A (100) slab of tetragonal PbAu₂Y₂ (space group P4₂/mnm) (4.0 Å slab) was studied in HSE, where its average DOS within approximately ±0.4 eV of the Fermi level equals 0.512 states/eV per atom.